{"compound": "copper scandium telluride CuScTe₂", "space_group": "#113", "method": "r2SCAN+rVV10", "ΔE_f [eV/atom]": -0.87}
{"compound": "intermetallic VCo₅Ir₆", "space_group": "#71", "method": "r²SCAN", "computed band gap with SOC [eV]": 0.00}
{"compound": "lutetium magnesium tungsten oxide Lu₂MgWO₆", "space_group": "#1", "method": "r2SCAN+U", "hole effective mass at 10° from the b axis [mₑ]": 6.5, "hole mass 13° off the bc-plane normal [mₑ]": 24, "hole effective mass along a direction 27° from [101] [mₑ]": 37}
{"compound": "intermetallic Cr₂FePd₉", "space_group": "#123", "method": "r²SCAN", "B_0 [GPa]": 172}